DFT results

At the HSE06 with spin–orbit coupling level, AlAs0.625P0.375/ZnSe on Ge(110) shows a VBO (first layer − the second layer) of 0.376 eV, a theoretical band gap of the first layer of 1.99 eV and a theoretical band gap of the second layer of 2.32 eV.
At the a dielectric-dependent hybrid with spin–orbit coupling level, AgNbO3/SrHf0.25Sn0.75O3 on GdScO3(001) shows a VBO (first layer − the second layer) of 1.45 eV, a theoretical band gap of the first layer of 2.27 eV and a theoretical band gap of the second layer of 5.60 eV.
At the a dielectric-dependent hybrid with spin–orbit coupling level, β-Al0.25In0.25Ga1.5O3/β-(Al0.625Ga0.375)2O3 on β-Ga2O3(010) (remark: this method failed a lab check: barrier for holes) shows a VBO (first layer − the second layer) of 0.0544 eV.
According to HSE06 with spin–orbit coupling, GaN/In0.1875Al0.4375Ga0.375N on GaN(0001) (remark: this method failed a lab check: barrier for holes) has a VBO (first layer − the second layer) of 0.0762 eV.
According to HSE06 with spin–orbit coupling, In0.75Ga0.25As0.875Sb0.125/Al0.5Ga0.5As0.5Sb0.5 on In0.375Al0.625As(001) has a VBO (first layer − the second layer) of 0.0852 eV and a theoretical band gap of the first layer of 0.277 eV.
According to HSE06 with spin–orbit coupling, InGaAs (In fraction 0.6875)/In0.25Al0.75As0.5625Sb0.4375 on In0.75Al0.25As(001) has a VBO (first layer − the second layer) of -0.0104 eV and a theoretical band gap of the first layer of 0.405 eV.
At the HSE06 with spin–orbit coupling level, AlGaN (Al fraction 0.1875)/In0.1875Al0.3125Ga0.5N on Al0.1875Ga0.8125N(0001) (remark: this method failed a lab check: barrier for holes) shows a VBO (first layer − the second layer) of -0.140 eV.
At the a dielectric-dependent hybrid with spin–orbit coupling level, PbTiO3/CaSn0.5Ge0.5O3 on CaTiO3(001) shows a VBO (first layer − the second layer) of 2.10 eV, a theoretical band gap of the first layer of 2.16 eV and a theoretical band gap of the second layer of 5.02 eV.
According to HSE06 with spin–orbit coupling, Al0.125Ga0.875As0.375Sb0.625/Zn0.8125Mg0.1875Se0.8125Te0.1875 on ZnS0.25Te0.75(110) has a VBO (first layer − the second layer) of 1.25 eV, a theoretical band gap of the first layer of 0.827 eV and a theoretical band gap of the second layer of 1.98 eV.
At the a dielectric-dependent hybrid with spin–orbit coupling level, β-(Al0.25Ga0.75)2O3/β-(Al0.75Ga0.25)2O3 on β-AlGaO3(001) (remark: this method failed a lab check: barrier for holes) shows a VBO (first layer − the second layer) of 0.260 eV.
According to a dielectric-dependent hybrid with spin–orbit coupling, La0.5Bi0.5GaO3/NaSbO3 on La0.5Y0.5GaO3(001) has a VBO (first layer − the second layer) of 1.47 eV, a theoretical band gap of the first layer of 3.99 eV and a theoretical band gap of the second layer of 3.75 eV.
According to HSE06 with spin–orbit coupling, InAlP (In fraction 0.625)/Zn0.75Mg0.25Se0.875Te0.125 on GaAs(110) has a VBO (first layer − the second layer) of 0.221 eV, a theoretical band gap of the first layer of 2.08 eV and a theoretical band gap of the second layer of 2.25 eV.
According to HSE06 with spin–orbit coupling, InAlP (In fraction 0.4375)/ZnCdS (Zn fraction 0.4375) on Ge(110) has a VBO (first layer − the second layer) of 0.787 eV, a theoretical band gap of the first layer of 2.20 eV and a theoretical band gap of the second layer of 2.50 eV.
According to a dielectric-dependent hybrid with spin–orbit coupling, PbTi0.25Ge0.75O3/NaSbO3 on Ca0.5Pb0.5Zr0.5Ge0.5O3(001) has a VBO (first layer − the second layer) of 1.74 eV, a theoretical band gap of the first layer of 2.55 eV and a theoretical band gap of the second layer of 3.12 eV.
At the HSE06 with spin–orbit coupling level, Ge/MgSe on In0.3125Ga0.6875As(110) shows a VBO (first layer − the second layer) of 2.55 eV, a theoretical band gap of the first layer of 0.218 eV and a theoretical band gap of the second layer of 3.50 eV.
According to a dielectric-dependent hybrid with spin–orbit coupling, β-Al0.5In0.25Ga1.25O3/β-(Al0.75Ga0.25)2O3 on β-AlGaO3(010) (remark: this method failed a lab check: barrier for holes) has a VBO (first layer − the second layer) of 0.290 eV.